First-principles data

Within B3LYP-D3(BJ), HF with trifluoroacetic acid, 280 °C, 15000 Pa (remark: the pressure is the additive's, beside 1,000 Pa of HF) is found to have a transition-state energy E_TS for the additive-assisted reaction on oxide of 0.26 eV.